{"compound": "Ba2GeO4", "space_group": "P21/m", "method": "PBEsol", "electron band mass [m₀]": 0.42}
{"compound": "SnGeS3", "space_group": "P21/c", "system": "freestanding sheet, N = 2 layers", "method": "r2SCAN+rVV10", "electron band mass [m₀]": 0.68}
{"compound": "HRhS2", "space_group": "Pmn21", "system": "freestanding sheet, N = 2 layers", "method": "TM", "remark": "doubtful", "electron band mass [m₀]": 0.26}
{"compound": "Zn2SnGeS6", "space_group": "R3", "method": "PBEsol+D3", "electron band mass [m₀]": 0.14}
{"compound": "AlGaBi2V4O16", "space_group": "P1", "method": "PBEsol", "remark": "doubtful", "electron band mass [m₀]": 2.01}
{"compound": "Mg4SeSTe2", "space_group": "I-4", "method": "PBEsol", "electron band mass [m₀]": 0.19}
{"compound": "CaTeMoO6", "space_group": "P-421m", "method": "rev-vdW-DF2", "electron band mass [m₀]": 1.54}
{"compound": "Na3GaH6", "space_group": "Fm-3m", "method": "PBEsol+D3(BJ)", "electron band mass [m₀]": 0.32}
{"compound": "CuInSe2", "space_group": "I-42m", "measured": "CuInSe2 (chalcopyrite, I-42d): electron mass = 0.09 m_e (300 K, Faraday effect)", "method": "OFR2", "electron band mass [m₀]": 0.25}
{"compound": "wolframite-type InVO4", "method": "PBEsol", "electron band mass [m₀]": 2.44}
{"compound": "RbKMgH4", "space_group": "I4mm", "method": "PBEsol+D3(BJ)", "electron band mass [m₀]": 0.45}
{"compound": "SnHg3Se4", "space_group": "I-42m", "method": "rMS-RPBEl", "remark": "doubtful: the gap is so narrow that the bands may be inverted", "electron band mass [m₀]": 0.24}
{"compound": "Lu2SiGeO7", "space_group": "Cm", "method": "r2SCAN-L", "electron band mass [m₀]": 0.45}
{"compound": "Ag2TeS3", "space_group": "Cc", "method": "PBEsol", "remark": "doubtful", "electron band mass [m₀]": 0.39}
{"compound": "Cs2KMoBr4Cl2", "space_group": "I4/mmm", "method": "LDA", "electron band mass [m₀]": 1.71}
{"compound": "Ga2SSe2", "space_group": "Cm", "method": "rSCAN", "electron band mass [m₀]": 0.20}
{"compound": "Cs4BaSrCd2As4", "space_group": "I-42m", "method": "PBEsol", "electron band mass [m₀]": 0.14}
{"compound": "InGaSTe", "space_group": "R3m", "method": "r2SCAN+D3(BJ)", "electron band mass [m₀]": 0.15}
{"compound": "Sn4Hg2SeS2Te3", "space_group": "Pm", "method": "r2SCAN", "electron band mass [m₀]": 0.16}
{"compound": "Mg3ZnSe4", "space_group": "I-42m", "method": "LDA", "electron band mass [m₀]": 0.16}
{"compound": "In2TeSe", "space_group": "Cm", "system": "freestanding sheet, N = 2 layers", "method": "HISS", "electron band mass [m₀]": 0.35}
{"compound": "CdHg2Zn2Te5", "space_group": "C2", "method": "r2SCAN", "electron band mass [m₀]": 0.05}
{"compound": "Mg6TeSe5", "space_group": "C2/m", "method": "r2SCAN", "remark": "doubtful", "electron band mass [m₀]": 0.29}
{"compound": "GdSI", "space_group": "Pmmn", "system": "freestanding sheet, N = 2 layers", "method": "r2SCAN+D3(BJ)", "electron band mass [m₀]": 5.28}